Simulation summary

Calculations on RbBaSnNbO6 (space group F-43m, no. 216) with DD-r2SCANH with spin-orbit coupling yield a DD-r²SCANH direct–fundamental gap difference Eg,dir − Eg of 0.05 eV.